## V2WMo3 (space group Cmmm)
r²SCAN results
zz component of the V electric-field-gradient tensor in its principal axis system: 0.24 ×10²¹ V/m²
ηQ(V): 0.44
V quadrupolar coupling magnitude: 0.306 MHz
highest V NQR frequency: 0.064 MHz
zz component of the W electric-field-gradient tensor in its principal axis system: -1.29 ×10²¹ V/m²
ηQ(W): 0.68

## Sr3Zn8Al3 (space group Immm)
r²SCAN results
lightness (L*): 86
CIELAB a*: 1
color parameter b*: 0.00
C*: 1

## Pt3TeS8 (space group R-3m)
r²SCAN+rVV10 results
bulk/shear modulus ratio: 1.89
vl: 3.26 km/s
transverse acoustic velocity: 1.81 km/s
Debye-averaged speed of sound: 2.02 km/s
ΘD: 218 K
lower limit of lattice thermal conductivity: 0.50 W/m-K

## TaNb6Mo (space group Cmmm)
r²SCAN results
elastic constant C44: 65.1 GPa
elastic constant C55: 26.0 GPa
elastic constant C66: 17.6 GPa

## La2Rh3CuGa4 (space group P-4m2)
r²SCAN results
Im ε_inter at ħω = 3 eV: 9.3
Im ε_inter at ħω = 5 eV: 6.0

## La2Pt4CuGa3 (space group P-4m2)
r²SCAN results
partial DOS of La 5d states at EF per eV and La atom: 0.61
partial DOS of La 4f states at EF per eV and La atom: 0.087
partial DOS of Pt 5d states at EF per eV and Pt atom: 0.26
partial DOS of Cu 3d states at EF per eV and Cu atom: 0.10
partial DOS of Ga 4s states at EF per eV and Ga atom: 0.054
partial DOS of Ga 4p states at EF per eV and Ga atom: 0.43

## AuSnPSe3 (space group P-1)
r²SCAN+rVV10 results
Se 4p electron count per atom (filled states): 4.4
DOS-weighted average of E − E_VBM over occupied Se 4p states: -3.34 eV

## Au2PbP2 (space group Cmcm)
r²SCAN results
energy width ΔE of the hyperbolic window: 0.00 eV
mean imaginary part of the interband dielectric function from 800 to 2500 nm: 26